Simulation summary

NbCu2KSe4 (No. 6), Te_Se center (next to 1 Cu and 1 Nb), 1 of 16 replaced / HSE06 / calculated widest DOS gap near the Fermi level E_F 2.270 eV / calculated ε(lowest unoccupied) − ε(highest occupied) 2.270 eV
GaCu2Ti3 (No. 123) / HSE12s / near-Fermi-level density of states (DOS, window half-width ≈ 0.2 eV) 0.804 states/eV per atom
NiRhLaSi2 (No. 119) / r2SCAN / calculated bandgap 0.0 eV
(110) NbTi surface (No. 221), d_slab = 18.2 Å / MACE-MPA-0 (machine-learned potential) / surface energy σ 1.6 J m-2